Calculated properties

Within PW91, Cu3Au-type PdCu3 (111) (4.3 Å thick film) (remark: doubtful: it includes the strain energy of another functional's geometry) is found to have a surface energy γ of 1.35 J/m².

Within PBEsol, Y2In (10-10) (space group #194) (4.6 Å thick film) is found to have a surface energy γ of 1.22 J/m².

cubic barium fluoride (111) (space group #225) (3.6 Å thick film) was studied in PBE, where its surface energy γ equals 0.31 J/m². Measurements on the (111) surface of BaF2 (Fm-3m) find a surface energy of 0.28 J/m² ((111) face, extrapolated to 0 K, cleavage or contact angle).

Within LDA, ordered In0.5Al0.5Bi (11-20) (space group #166) (4.3 Å thick film) (remark: doubtful: it includes the strain energy of another functional's geometry) is found to have a surface energy γ of 0.47 J/m².

The (11-20) surface of HfZrC2 (space group P-6m2) (10.0 Å film) was studied in PBEsol, where its surface energy γ equals 3.64 J/m².

C14 Mg2Y (10-10) (15.6 Å thick film) was studied in PBEsol, where its surface energy γ equals 0.95 J/m².

The (001) surface of MnFeGe2 (space group P21) (14.1 Å film) was studied in PET-OMat-S (machine-learned potential), where its surface energy γ equals 1.39 J/m².

rubidium germanium chloride (100) (space group #11) (16.4 Å thick film) was studied in PBEsol, where its surface energy γ equals 0.12 J/m².

lutetium (0001) (space group #194) (16.4 Å thick film) was studied in PET-OMAD-S (machine-learned potential), where its surface energy γ equals 1.20 J/m².

zinc-blende ZnS (110) (9.5 Å thick film) was studied in PBEsol, where its surface energy γ equals 0.54 J/m².

tetragonal silicon disulfide (110) (space group #122) (13.6 Å thick film) was studied in PBEsol, where its surface energy γ equals 0.70 J/m².

beta-silicon nitride (0001) (space group #176) (5.8 Å thick film) was studied in MACE-MPA-0 (machine-learned potential), where its surface energy γ equals 2.60 J/m². In the lab, Si3N4 (phase not stated) shows a mean surface energy of 1.8 J/m² (powder, clean, not oxidised).

The (010) surface of Sc4InN5 (space group Immm) (6.8 Å film) was studied in r2SCAN, where its surface energy γ equals 1.26 J/m².

Within PET-OMAD-S (machine-learned potential), the (010) surface of In3Al2NAs4 (space group R3m) (6.0 Å film) is found to have a surface energy γ of 0.60 J/m².

Within PBEsol, HfTaSi2 (11-20) (space group #166) (7.3 Å thick film) is found to have a surface energy γ of 2.02 J/m².

ordered W0.8Mo0.2 (100) (space group #12) (12.9 Å thick film) was studied in LDA (remark: doubtful: it includes the strain energy of another functional's geometry), where its surface energy γ equals 4.13 J/m².

The (100) surface of Hg2In (space group I4/mmm) (5.5 Å film) was studied in PBEsol, where its surface energy γ equals 0.50 J/m².

Within PBE+D3, calcium nitride bromide (11-20) (space group #166) (5.5 Å thick film) (remark: doubtful: it includes the strain energy of another functional's geometry) is found to have a surface energy γ of 1.08 J/m².

Within RPBE, ordered Mg0.5Zn0.5O (11-20) (space group #160) (9.7 Å thick film) (remark: doubtful: it includes the strain energy of another functional's geometry) is found to have a surface energy γ of 0.98 J/m².

ReFe3 (0001) (space group #194) (10.0 Å thick film) was studied in LDA (remark: doubtful: it includes the strain energy of another functional's geometry), where its surface energy γ equals 3.83 J/m².

Within r2SCAN, HfZrCN (11-20) (space group #160) (9.8 Å thick film) (remark: doubtful: it includes the strain energy of another functional's geometry) is found to have a surface energy γ of 3.32 J/m².

Within r2SCAN, AuCu3-type LaPd3 (111) (12.2 Å thick film) is found to have a surface energy γ of 1.21 J/m².

sodium thioarsenate (001) (space group #217) (7.0 Å thick film) was studied in LDA (remark: doubtful: it includes the strain energy of another functional's geometry), where its surface energy γ equals 0.45 J/m².

Within PBE, Ge3SSeTe (010) (space group #8) (4.0 Å thick film) is found to have a surface energy γ of 0.15 J/m².

wurtzite aluminum arsenide (10-10) (space group #186) (10.5 Å thick film) was studied in revPBE (remark: doubtful: it includes the strain energy of another functional's geometry), where its surface energy γ equals 0.60 J/m².

Within PBEsol, CuBi2 (101) (space group #140) (8.8 Å thick film) is found to have a surface energy γ of 0.41 J/m².

rutile molybdenum dioxide (001) (space group #136) (8.0 Å thick film) was studied in PBE, where its surface energy γ equals 1.24 J/m².

Within PBE, the (11-20) surface of FePd (space group R-3m) (6.8 Å film) is found to have a surface energy γ of 1.66 J/m².

Within PBEsol, the (100) surface of HfO2 (space group P42/nmc) (8.9 Å film) is found to have a surface energy γ of 1.64 J/m².

AuInSeTe (11-20) (space group #160) (6.8 Å thick film) was studied in PBE, where its surface energy γ equals 0.19 J/m².

Within PBEsol, the (010) surface of ZrNb2CN2 (space group Immm) (4.5 Å film) is found to have a surface energy γ of 1.50 J/m².

GaAlNP (11-20) (space group #160) (3.5 Å thick film) was studied in LDA, where its surface energy γ equals 0.62 J/m².